First-principles data

RPBE gives interstitial carbon at the prism-plane ⟨a⟩-type edge dislocation in cobalt (space group P6₃/mmc) (1/3⟨11-20⟩(11̄00) slip system, line direction ξ = [0001], 1 defect per 8.2 Å of line length) a shortest interatomic distance to C in the bulk crystal of 1.86 Å, a net charge on the carbon atom from Löwdin population analysis, in the bulk of -0.98 e and a Hirshfeld magnetic moment of C in the bulk of 0.07 Bohr magnetons.